r2SCAN shifted to the HSE06 gap + spin-orbit coupling run on calcium yttrium telluride (CaY2Te4) (P2/m) finished: long-wavelength refractive index = 2.72, ion-clamped dielectric constant = 7.41, optical constant n at 589 nm = 3.26, birefringence Δn at long wavelengths = 0.157, refractive-index anisotropy at 589 nm = 0.427, energy at which direct absorption first reaches 1 per micrometre = 2.24 eV
r2SCAN shifted to the HSE06 gap run on potassium bismuth oxide (K3BiO3) (I-43m) finished: long-wavelength refractive index = 1.79, ion-clamped dielectric constant = 3.22, optical constant n at 589 nm = 1.85, Abbe no. = 18, energy at which direct absorption first reaches 1 per micrometre = 4.10 eV, computed absorption edge offset above Eg = 0.02 eV